Simulation summary

compound & space group & case & theory & calculated widest DOS gap near the Fermi level EF [eV] & calculated HOMO-LUMO gap [eV] \\
\hline
KLi4NbO5 & P-1 & neutral vacancy on the O sublattice (site 3 of 5), simulation box of 44 atoms & HSE06 & 3.407 & 2.060 \\